DFT results

Calculations on Pd2Si in P-62m (Fe2P-type structure, in shear on (11-20) along [0001], other stresses relaxed) with r²SCAN yield a stiffness of the softest long-wavelength acoustic mode at a shear strain of 14% of 6.6 GPa.